DFT results

HgTl4S2 (P-1) / PBEsol (remark: doubtful: it relaxed to a cell whose proportions differ from the given one's by over 8%) / incompressibility: 13 GPa